Computed values

According to LAK on r²SCAN geometries, an O atom (neighbours Zn at 1.85 Å (which has 3 O), Ga at 1.92 Å (4 O), Zn at 2.14 Å (4 O), In at 2.41 Å (6 O); 1.92 Å from the defect) at an O vacancy (charge +2; the missing O was bonded to 1 Ga and 2 Zn; nearest metals Zn at 2.0 Å, Zn at 2.0 Å, Ga at 2.6 Å, Ga at 2.9 Å and In at 3.7 Å) in amorphous form of InGaZnO$_{4}$ (remark: such values missed their lab check; a learned potential made the glass; includes a lasting rearrangement of the glass) has a ¹⁷O quadrupolar coupling constant C_Q of -3.63 MHz and an EFG asymmetry parameter η of 0.69.